Calculated properties

According to DFT-PBE, monoclinic Li2ZrO3 (C2/c) has an average electron effective mass of 0.77 m₀.
According to PBE+D3(BJ), body-centered cubic gold(110) surface (film 4.6 angstroms in thickness) has a DOS near EF (about ±0.2 eV) of 0.312 states/eV per atom.
According to RPBE, hexagonal close-packed lithium metal(0001) surface (film 12.7 angstroms in thickness) has a DOS near EF (about ±0.2 eV) of 0.512 states/eV per atom.
According to DFT-PBE, CsRbSnClI5 (Imm2, orthorhombic) (remark: doubtful: the gap is so narrow that the bands may be inverted) has an orientationally averaged effective hole mass (harmonic average) of 0.975 m₀.
According to DFT (LDA), HfZr3O4S2Te2 (P1, triclinic) has a mass density of 7.098 g/cm^3, a mean NN distance of 2.274 angstrom, a lattice parameter a of 5.781 angstrom, a unit-cell parameter b of 5.816 angstrom, a lattice parameter c of 5.818 angstrom and a mean nearest-neighbour (NN) distance of zirconium for a coordination number of 3 of 2.112 angstrom.
At the HSE06@PBE level, the v_W⁰ defect in a sheet of WSSe (36-atom simulation cell) shows a computed electronic gap between occupied and empty levels of 0.780 eV.
According to HSE06@PBE, ordered Sn0.5Ge0.5O2(110) surface (I41md, tetragonal) (film 9.4 angstroms in thickness) has an ionization potential (IP) of 9.3 eV.
At the DFT-r2SCAN level, wurtzite indium arsenide(10-10) surface (film 14.9 angstroms in thickness) shows an ionization potential (IP) of 5.1 eV. Measurements on InAs (F-43m) find an ionisation energy of 5.31 eV (photothreshold).
According to PET-MAD-S 1.6 (machine-learned potential), the (0001) surface of Co3Si (P63/mmc) (3.9 Å film) has a surface energy γ of 2.4 J m-2.
According to DFT-r2SCAN, the v_O⁰ defect (site 3 of 4) in CsLiH4SO5 (Cm, monoclinic) (24-atom simulation cell, with respect to the elemental phases) (remark: doubtful: it includes the strain energy of another functional's geometry) has a formation enthalpy of 3.6 eV.
At the HSE06@PBE level, ordered MgS0.5Se0.5(11-20) surface (R-3m, rhombohedral) (film 5.6 angstroms in thickness) shows an EA of 3.9 eV.
At the r2SCAN+SOC level, HfTi2NbN4(010) surface (C2/m, monoclinic) (film 7.6 angstroms in thickness) shows an electron work function of 3.1 eV.
According to DFT-PBEsol, HfSnSiGeO8 (I-4m2, tetragonal) has a mass density of 6.553 g/cm^3, a mean NN distance of 1.762 angstrom, a lattice parameter a of 6.567 angstrom, a lattice parameter c of 6.181 angstrom, a mean nearest-neighbour (NN) distance of silicon for a coordination number of 4 of 1.642 angstrom and a mean nearest-neighbour (NN) distance of germanium for a coordination number of 4 of 1.750 angstrom.
According to DFT-PBE, CuInSSe(11-20) surface (R3m, rhombohedral) (film 8.0 angstroms in thickness) has an ionization potential (IP) of 4.8 eV.
According to DFT (LDA), ilmenite-type lithium niobate(0001) surface (film 14.2 angstroms in thickness) (remark: doubtful: it includes the strain energy of another functional's geometry) has a surface energy γ of 0.4 J m-2.
According to DFT-r2SCAN, CdZn2O3 (R3, rhombohedral) has a lattice parameter a of 5.817 angstrom, a lattice parameter c of 16.29 angstrom, a mass density of 6.076 g/cm^3, a mean NN distance of 2.005 angstrom and a mean nearest-neighbour (NN) distance of zinc for a coordination number of 4 of 1.997 angstrom.
According to DFT-HSE06, ordered Ge0.5Si0.5O2(110) surface (I41md, tetragonal) (film 8.6 angstroms in thickness) has an EA of 4.8 eV.
According to DFT-PBEsol, F substituting for O (next to 4 Be) in Be3CuO4 (Amm2) (1 in 16) (remark: doubtful) has a DOS near EF (about ±0.4 eV) of 0.343 states/eV per atom.
At the DFT-r2SCAN level, the B_i⁰ defect in CoPdTe4 (P2/m, monoclinic) (-1.6% biaxial strain in the (001) plane ({10-10} of the parent hexagonal lattice), 24-atom supercell) shows a DOS near EF (about ±0.4 eV) of 0.424 states/eV per atom.
At the DFT-PBE level, nickel diarsenide(001) surface (C2/c, monoclinic) (film 5.2 angstroms in thickness) (remark: doubtful: it includes the strain energy of another functional's geometry) shows a surface energy γ of 0.9 J m-2.
At the DFT-PBE level, B1 sodium chloride(110) surface (film 6.0 angstroms in thickness) shows an ionization potential (IP) of 6.1 eV. When NaCl (Fm-3m) is measured, the ionisation energy is 8.54 eV (photoelectric threshold).
At the DFT-PBE level, In2GaTe2S2 (Pm, monoclinic) shows a formation energy per atom of -0.3 eV/atom.
At the DFT-PBEsol level, AgSn2(110) surface (I4/mmm, tetragonal) (film 6.8 angstroms in thickness) shows a computed band gap Eg of 0.0 eV.
According to DFT-HSE06, a two-dimensional structure of Hf3SeS5 (remark: doubtful: it includes the strain energy of another functional's geometry) has a ΔE_mix vs. isostructural 2D HfSe2 and 2D HfS2 of -0.298 meV per atom.